Computed values

Formula  Space group  Case  Method  Average Ge 3d5/2 binding energy (core-hole method) [eV]  Range of Ge 3d5/2 core-level binding energies across sites [eV]
Y3Ge5Br  Pmmn  element: Ge  r²SCAN, with a core hole  28.38  0.08